First-principles data

r2SCAN+SOC run on Nb2CN [P-6m2] finished: electronic density of states near the Fermi level (within about 0.4 eV) = 0.476 states/eV per atom
r2SCAN meta-GGA run on Nb₂Ni₇ [C2/m], substitutional vanadium on the Nb site, with 12.5% vanadium finished: electronic density of states near the Fermi level (within about 0.4 eV) = 0.883 states/eV per atom
HLE17 run on Pd₂PtSe₃Te₃ [P3m1], V_Pd× (site 1 of 2), supercell of 36 atoms finished: electronic density of states near the Fermi level (within about 0.4 eV) = 0.483 states/eV per atom
GGA-PBEsol run on PtRh₂S₄ [I4₁/amd], As_S, 1 out of 16 finished: electronic density of states near the Fermi level (within about 0.4 eV) = 0.501 states/eV per atom
r2SCAN meta-GGA run on HfTa3SiGe [C2] finished: electronic density of states near the Fermi level (within about 0.4 eV) = 0.522 states/eV per atom, enthalpy of mixing ΔH_mix from the Fmm2 end members HfTa₃Si₂ and HfTa₃Ge₂ = 5.867 meV/atom
HSE06 hybrid DFT run on BCPdY [P4/nmm], B_C×, supercell of 32 atoms finished: electronic density of states near the Fermi level (within about 0.4 eV) = 0.154 states/eV per atom
vdW-DF-cx run on S₄Se₂Ti₃ [P3m1] finished: electronic density of states near the Fermi level (within about 0.4 eV) = 0.282 states/eV per atom
rMS-RPBEl run on MnPdTe [R3m], Fe_Mn, 1 out of 8 finished: electronic density of states near the Fermi level (within about 0.4 eV) = 0.193 states/eV per atom, spin polarization near the Fermi level = 41.39 %, M_tot per cell = 1.351 μB, max. atomic spin moment ms = 4.262 μB
GGA-PBEsol run on IrCo3Al4 [P4/mmm], neutral Ir vacancy, 32-atom cell (remark: doubtful: the average over energy may be far from the value at the Fermi level itself, and can even change the other way) finished: electronic density of states near the Fermi level (within about 0.4 eV) = 0.415 states/eV per atom
HSE06 hybrid DFT run on Ti2AgCuAl2 [Amm2], neutral Ag vacancy (12-fold site), 36-atom cell finished: electronic density of states near the Fermi level (within about 0.4 eV) = 0.377 states/eV per atom, spin polarization near the Fermi level = -2.03 %, M_tot per cell = 18.49 μB, max. atomic spin moment ms = 1.457 μB
r2SCAN+D3(BJ)-ATM run on Ba₂Pd₄Sn₃Sr [P-4m2], V_Sn× (5-fold site), supercell of 30 atoms finished: electronic density of states near the Fermi level (within about 0.4 eV) = 0.560 states/eV per atom
r2SCAN meta-GGA run on B2 InPd, Mn_Pd, 1 out of 16 finished: electronic density of states near the Fermi level (within about 0.4 eV) = 0.357 states/eV per atom, spin polarization near the Fermi level = -10.92 %, max. atomic spin moment ms = 4.024 μB
r2SCAN meta-GGA run on Ca₃Zn [Cmcm], Hf_Ca (6-fold site), 1 out of 18 finished: electronic density of states near the Fermi level (within about 0.4 eV) = 0.967 states/eV per atom
r2SCAN+SOC run on PdTa [P4/nmm], Al_Ta, 1 out of 16 finished: electronic density of states near the Fermi level (within about 0.4 eV) = 0.473 states/eV per atom
vdW-DF3-opt2 run on NbMo3 [Fm-3m], Mn substituting for Mo (next to 8 Mo), 8.33% Mn (remark: doubtful) finished: electronic density of states near the Fermi level (within about 0.4 eV) = 0.561 states/eV per atom
GGA-PBEsol run on L12 Fe₃Ge, Zr_Fe, with 4.17% zirconium finished: electronic density of states near the Fermi level (within about 0.4 eV) = 0.969 states/eV per atom, spin polarization near the Fermi level = -41.52 %, M_tot per cell = 46.86 μB, max. atomic spin moment ms = 2.301 μB